Computed values

Compound  System  Functional  Remark  Ground-state intrinsic atomic orbital (IAO) charge on the sulfur atom [e]
amorphous HfO2 on monolayer MoS2  S atom (bonded to 3 Mo at 2.39 to 2.40 Å; 2.9 Å from the defect's centre; 1.5 Å into the monolayer MoS2 from the interface) at an O vacancy (charge +2; 1.1 Å into the amorphous HfO2 from the interface) in a stack  HSE06 on HSE06+D3(BJ) geometries  one small model of the interface; the defect has rebonded away from its first site  -0.20